First-principles data

Task: estimate the DFT-PBEsol result for Ta₃Au [Cmmm].
Answer: DOS near E_F (about ±0.2 eV) 0.757 states/eV per atom, average electron speed at the Fermi level 4.085 10⁵ m/s, free-carrier plasma energy averaged over all directions 5.437 eV and direction-averaged ρλ 9.397 10⁻¹⁶ Ω m²

Task: estimate the DFT (r2SCAN) result for NbZr₂CN₂ [I4mm] (fixed HfZr₂CN₂ cell).
Answer: DOS near E_F (about ±0.2 eV) 0.320 states/eV per atom, free-carrier plasma energy averaged over all directions 6.320 eV, intraband plasma energy for polarisation parallel to the basal plane 7.368 eV, ħω_p,c 3.353 eV, direction-averaged ρλ 9.429 10⁻¹⁶ Ω m² and ρλ perpendicular to the c-axis 7.168 10⁻¹⁶ Ω m²

Q: What does vdW-DF-cx give for Mn2Fe2PdNi [P2/m]?
A: The DOS near E_F (about ±0.2 eV) is 1.000 states/eV per atom, the spin polarization P close to the Fermi level is -25.61 % and the largest on-site spin moment is 3.271 μ_B.

Q: What does rSCAN give for BaLaAg₂Sb₂ [P-3m1]?
A: The DOS near E_F (about ±0.2 eV) is 0.523 states/eV per atom.

Task: estimate the DFT-PBEsol result for Y₂NO [R-3m].
Answer: DOS near E_F (about ±0.2 eV) 0.243 states/eV per atom, average electron speed at the Fermi level 8.104 10⁵ m/s, Hill shear modulus 113.2 GPa, Young's modulus (Voigt–Reuss–Hill average) 276.9 GPa, elastic modulus C11 320.1 GPa and elastic modulus C12 86.78 GPa

Task: estimate the r²SCAN+SOC result for Sn2Si3 [R3m].
Answer: DOS near E_F (about ±0.2 eV) 0.017 states/eV per atom

Task: estimate the rMS-RPBEl result for Mo₃Cr [Immm].
Answer: DOS near E_F (about ±0.2 eV) 0.633 states/eV per atom and average electron speed at the Fermi level 6.251 10⁵ m/s

Task: estimate the HSE03 result for ZrPtNi₄ [F-43m] (at a pressure of 5 GPa).
Answer: DOS near E_F (about ±0.2 eV) 0.618 states/eV per atom

Task: estimate the vdW-DF-cx result for WSeTe [C2/m].
Answer: DOS near E_F (about ±0.2 eV) 0.264 states/eV per atom

Task: estimate the MS-PBEl result for TaW [Cmmm].
Answer: DOS near E_F (about ±0.2 eV) 0.722 states/eV per atom and average electron speed at the Fermi level 6.733 10⁵ m/s

Q: What does MS-B86bl give for CaSn₂Sb [P4/mmm] (-1.5% biaxial strain parallel to (001))?
A: The DOS near E_F (about ±0.2 eV) is 0.495 states/eV per atom and the average in-plane stress (tensile positive) is -1.330 GPa.

Q: What does r²SCAN+rVV10 give for ZrSeTe [C2/m] (-0.8% uniaxial strain along [100])?
A: The DOS near E_F (about ±0.2 eV) is 0.080 states/eV per atom, the E_strained − E_unstrained is 0.159 meV per atom and the stress along the uniaxial loading direction (positive for tension) is -0.247 GPa.

Task: estimate the WC result for YCo₂Ge₂ [I4/mmm].
Answer: DOS near E_F (about ±0.2 eV) 0.664 states/eV per atom

Task: estimate the DFT (r2SCAN) result for InAl₂Sn [Fm-3m] (fixed InGa₂Sn cell) (remark: doubtful).
Answer: DOS near E_F (about ±0.2 eV) 0.430 states/eV per atom and average electron speed at the Fermi level 12.77 10⁵ m/s

Q: What does r²SCAN+SOC give for MoSSe [P2₁/m]?
A: The DOS near E_F (about ±0.2 eV) is 0.188 states/eV per atom.

Q: What does r²SCAN+SOC give for HfTiCN [I4₁md]?
A: The DOS near E_F (about ±0.2 eV) is 0.289 states/eV per atom.

Q: What does DFT (r2SCAN) give for Sr₂Ag [I4/mcm]?
A: The DOS near E_F (about ±0.2 eV) is 0.805 states/eV per atom, the free-carrier plasma energy averaged over all directions is 3.626 eV, the intraband plasma energy for polarisation parallel to the basal plane is 3.627 eV, the ħω_p,c is 3.624 eV, the direction-averaged ρλ is 19.96 10⁻¹⁶ Ω m² and the ρλ perpendicular to the c-axis is 19.98 10⁻¹⁶ Ω m².

Q: What does DFT-PBEsol give for Y₂Co₃Al [R-3m]?
A: The DOS near E_F (about ±0.2 eV) is 1.016 states/eV per atom.

Task: estimate the WC result for RuO₂ (ruthenia) [P4₂/mnm] (-1.5% biaxial strain parallel to (110)).
Answer: DOS near E_F (about ±0.2 eV) 0.592 states/eV per atom

Q: What does HISS+SOC give for YScAl₆ [P-6m2]?
A: The DOS near E_F (about ±0.2 eV) is 0.277 states/eV per atom.

Q: What does hybrid DFT (HSE06) give for AuCu₃ [Pmm2]?
A: The DOS near E_F (about ±0.2 eV) is 0.210 states/eV per atom and the average electron speed at the Fermi level is 11.59 10⁵ m/s.

Q: What does hybrid DFT (HSE06) give for Pd₄CuIn [P3m1] (fixed Ag₄CuIn cell)?
A: The DOS near E_F (about ±0.2 eV) is 0.495 states/eV per atom, the spin polarization P close to the Fermi level is -34.91 % and the largest on-site spin moment is 0.462 μ_B.

Q: What does PBEsol+D3 give for Te₂Se [Cmcm]?
A: The DOS near E_F (about ±0.2 eV) is 0.652 states/eV per atom.

Task: estimate the HSE12s result for HfMnAu4 [P4/mmm].
Answer: DOS near E_F (about ±0.2 eV) 0.273 states/eV per atom, spin polarization P close to the Fermi level 13.47 %, Hill shear modulus 43.21 GPa, Young's modulus (Voigt–Reuss–Hill average) 117.3 GPa, elastic modulus C11 158.0 GPa and elastic modulus C12 141.2 GPa

Q: What does LDA (VWN) give for Hf₂CuAs₄ [P-4m2]?
A: The DOS near E_F (about ±0.2 eV) is 0.217 states/eV per atom.

Q: What does DFT (r2SCAN) give for WV₃Si₃Ge [Pm]?
A: The DOS near E_F (about ±0.2 eV) is 0.573 states/eV per atom.

Task: estimate the hybrid DFT (HSE06) result for Nb₃AuN [Pm-3m].
Answer: DOS near E_F (about ±0.2 eV) 0.667 states/eV per atom

Task: estimate the r²SCAN+D3(BJ) result for Pt₅Sn [P-62m].
Answer: DOS near E_F (about ±0.2 eV) 0.713 states/eV per atom

Task: estimate the HISS result for ZrSi₂CGe₂ [Imm2] (under biaxial strain of +3% in the (100) plane, other dimensions fixed).
Answer: DOS near E_F (about ±0.2 eV) 0.300 states/eV per atom and average in-plane stress (tensile positive) 7.631 GPa

Q: What does DFT-PBEsol give for Lu4Ir2AgAuC2 [I4/mmm] (+1.12% shear strain between [100] and [001])?
A: The DOS near E_F (about ±0.2 eV) is 0.275 states/eV per atom, the E_strained − E_unstrained is 0.333 meV per atom and the shear stress τ is 0.544 GPa.

Q: What does r²SCAN+rVV10 give for CaLaAuNi [Amm2] (fixed CaLaIrNi cell)?
A: The DOS near E_F (about ±0.2 eV) is 0.710 states/eV per atom and the average electron speed at the Fermi level is 3.696 10⁵ m/s.

Q: What does AM05 give for YAu₃B₂ [P6/mmm]?
A: The DOS near E_F (about ±0.2 eV) is 0.542 states/eV per atom.